Formula, Symmetry, System, Functional, Remark, Result
Ag2 Ga2 S3 Se1, No. 5, "substitutional nitrogen on the sulfur site, 2b lattice site, (x, y, z) = (0, 0.27, 0.5), growth limit where this defect forms most easily", r2SCAN with HSE06 band edges, further charges may be stable, defect formation energy of the -1 charge state for E_F at the valence band edge 3.42 eV
Ga1 In1 S3, No. 36, "antisite gallium on the indium sublattice, Δμ at the growth limit of lowest defect ΔH_f", r2SCAN+rVV10 with HSE06 band edges, -, defect formation energy E^f for a mid-gap Fermi level 0.40 eV